## hexagonal Sc2Fe3Ge (space group P63/mmc)
DFT (r2SCAN) results
electronic DOS at the Fermi energy: 0.18 per eV per atom

## tetragonal Zr2IrGa2 (space group P4/mbm)
DFT (r2SCAN) results
electronic DOS at the Fermi energy: 0.54 per eV per atom

## monoclinic Fe2PdPt6 (space group C2/m)
DFT (r2SCAN) results
electronic DOS at the Fermi energy: 0.72 per eV per atom

## CuMn10N8 (space group C2/m)
DFT (r2SCAN) results
electronic DOS at the Fermi energy: 0.24 per eV per atom

## tetragonal Sc5PtIn4 (space group P4/mmm)
DFT (r2SCAN) results
electronic DOS at the Fermi energy: 0.59 per eV per atom

## monoclinic La2Fe2Ge2N (space group C2/m)
DFT (r2SCAN) results
electronic DOS at the Fermi energy: 0.38 per eV per atom

## tetragonal LaIr2GaSn (space group P4/nmm)
DFT (r2SCAN) results
electronic DOS at the Fermi energy: 0.67 per eV per atom

## La2Pd4GaAs3 (space group P-4m2)
DFT (r2SCAN) results
electronic DOS at the Fermi energy: 0.42 per eV per atom